{"formula": "Co1 Fe3 Mn1 Ni3", "sg": "I4mm, #107", "xc": "MACE-MPA-0 (machine-learned potential)", "V/N [Å³ per atom]": 11.5}
{"formula": "Fe1 Nb8(010) surface", "sg": "Fmmm, #69", "case": "9.7 Å slab", "xc": "r2SCAN", "work function Φ [eV]": 3.93}
{"formula": "V2Fe3Pt3", "sg": "C222", "xc": "SCAN+rVV10", "remark": "doubtful", "magnetization M [Bohr magnetons per atom]": 0.70}
{"formula": "In1 Pt5", "case": "thin (010)-oriented layer, film thickness ~8 Å, {110}-oriented with respect to the parent cubic axes, Rh in place of the outermost Pt", "xc": "r2SCAN", "remark": "doubtful", "magnetization M [Bohr magnetons per atom]": 0.41}
{"formula": "V", "sg": "Im-3m, #229", "case": "Pd_{V}, substitution level 1/32", "xc": "TM", "remark": "doubtful: it includes the strain energy of another functional's geometry", "energy of substitution [eV]": -0.88}
{"formula": "Ba1 Pt1 Sr1 Zn1", "sg": "R3m, #160", "xc": "r2SCAN+SOC", "density of states within about 0.4 eV of the Fermi energy [states/eV per atom]": 0.705}
{"formula": "Cu1 Se2 Y1(11-20) surface", "sg": "P3m1, #156", "case": "4.0 Å slab", "xc": "PBEsol", "electron affinity (EA) [eV]": 3.25}
{"formula": "Rb2PdO2", "sg": "Immm", "case": "S substituting for O, 1 in 14", "xc": "DD-RSH-CAM", "calculated largest energy gap near the Fermi level [eV]": 4.692, "calculated HOMO-LUMO gap [eV]": 4.692}